Calculated properties

- Sr2FeNbO6 (Fm-3m): r2SCAN (remark: not the ground state; doubtful: two programs disagree under PBEsol) volume per atom 12.6 Å^3/atom
- CRuTiW (P-6m2, no. 187): LDA volume per atom 12.2 Å^3/atom
- Cu2CdSiSe3Te (Cm): WC volume per atom 23.8 Å^3/atom
- AgCuIn2Te4 (I-4, no. 82), under 1 GPa: PBEsol volume per atom 30.6 Å^3/atom
- Mg6Ag2Pd (P-3m1): rMS-RPBEl volume per atom 19.2 Å^3/atom
- Cd4MgSe5TeZn (Cm, no. 8), biaxial ε∥ = -1%, (001) plane: N12 volume per atom 27.7 Å^3/atom
- SnV (I4/mmm, no. 139): rev-vdW-DF2 volume per atom 19.6 Å^3/atom
- Cd3Hg2Te7Zn2 (R3m, no. 160): r2SCAN volume per atom 33.4 Å^3/atom
- TiTaWAl (Pmmm): HSE06 volume per atom 16.2 Å^3/atom
- CdPd7 (Fm-3m, no. 225), -2.4% strain applied along the [110] axis: r2SCAN+D3(BJ) volume per atom 15.0 Å^3/atom
- BaGa3Mg (I-4m2, no. 119): HISS volume per atom 23.6 Å^3/atom
- Ag2MgS4Sn (I-4, no. 82): LDA volume per atom 22.4 Å^3/atom
- HfTaN (Pmn21): r2SCAN+SOC volume per atom 14.1 Å^3/atom
- KRbCdSnCl6 (R3): vdW-DF3-opt2 volume per atom 29.3 Å^3/atom
- Cu8Ru (I4/mmm, no. 139), under 12 GPa: PBEsol volume per atom 11.0 Å^3/atom
- HIIn (Immm, no. 71): PET-MAD-S 1.6 (machine-learned potential) volume per atom 31.9 Å^3/atom